Calculated properties

Calculations on originally adsorbate-free β-Si3N4(10-10) with 0.8 × 10¹⁴ N atoms/cm² each replaced by 3 Cl (1.32 nm² cell) with r2SCAN+rVV10 (remark: a rebuilt layer, which a real surface needn't reach) yield a shift of the vacuum level from the unmodified surface (against the potential deep in the slab) of -0.04 eV. Calculations on fluorinated monoclinic ZrO2 (001) surface with 7.5 F in bridging sites per nm², after 3.7 HF per nm² adsorbed (1.07 nm² cell) with HSE06//r2SCAN+rVV10 yield a shift of the vacuum level from the unmodified surface (against the potential deep in the slab) of 0.12 eV. Calculations on initially clean diamond(100)-(2×1) with symmetric dimers after adsorption of 2.0 H atoms per nm² (1.01 nm² cell) with rev-vdW-DF2//r2SCAN+rVV10 (remark: r2SCAN+rVV10 missed its lab check on level shifts; r2SCAN+rVV10's magnetism here may be an artefact) yield a shift of the vacuum level from the unmodified surface (against the potential deep in the slab) of -0.39 eV. With rev-vdW-DF2//r2SCAN+rVV10, we obtain for a rearranged form of fluorinated β-Ga2O3(010), with terminal F and bridging F, after adsorbing 1.5 HF per nm² (1.37 nm² cell) (remark: a rebuilt layer, which a real surface needn't reach) a shift of the vacuum level from the unmodified surface (against the potential deep in the slab) of -0.23 eV. Calculations on hydroxylated α-Al2O3(0001) (15.3 nm⁻² bridging OH) with 5.8 nm⁻² adsorbed HCl (1.37 nm² cell) with HSE06//r2SCAN+rVV10 yield a shift of the vacuum level from the unmodified surface (against the potential deep in the slab) of 3.44 eV. Calculations on Si(110), with one H on each top Si atom, after adsorbing 1.6 HF per nm² (1.25 nm² cell) with rev-vdW-DF2//r2SCAN+rVV10 (remark: a rebuilt layer, which a real surface needn't reach; r2SCAN+rVV10 missed its lab check on level shifts) yield a shift of the vacuum level from the unmodified surface (against the potential deep in the slab) of 0.36 eV. Calculations on HCl-adsorbed α-quartz SiO2(0001) (7.0 molecules/nm², initially bare with Si–O–Si termination) (1.44 nm² cell) with rev-vdW-DF2//r2SCAN+rVV10 (remark: a rebuilt layer, which a real surface needn't reach) yield a shift of the vacuum level from the unmodified surface (against the potential deep in the slab) of -0.56 eV. With r2SCAN+rVV10, we obtain for the initially bare amorphous HfO2 surface at an adsorbed HBr coverage of 10.0 nm⁻² (1.20 nm² cell) (remark: a rebuilt layer, which a real surface needn't reach; one patch of a glass that a learned potential made) a shift of the vacuum level from the unmodified surface (against the potential deep in the slab) of 0.89 eV.